aluminum nitride, germanium–zinc complex (Ge_Al–Zn_Al), charge +1, spin 1/2, about C1 symmetry, nucleus: Al with 4 N at 1.87 to 1.90 Å, 1.9 Å from the atom with the most spin, the higher in isotropic coupling's size of 2 such; PBEsol on HSE06 geometries; aluminum-27 nuclear quadrupole coupling eQV_zz/h: 4.07 MHz; spin-up minus spin-down electron count in the atom's Voronoi cell: 0.000 electrons
α-alumina (space group R-3c, #167), carbon–chlorine complex (C_O–Cl_O), charge 0, spin 1/2, about C1 symmetry, nucleus: Al with 3 O at 1.76 to 1.87 Å, 1 C at 1.97 Å and 1 Cl at 2.19 Å, 1.97 Å from the atom with the most spin; DD-PBE0 on HSE06 geometries; aluminum-27 nuclear quadrupole coupling eQV_zz/h: 11.6 MHz; spin-up minus spin-down electron count in the atom's Voronoi cell: 0.023 electrons